Computed values

Within ωB97X-D3(BJ), gaseous Mn(OH)⁺ (sextet, cation of: hydroxomanganese) is found to have a Mn–O interatomic distance of 1.737 Å.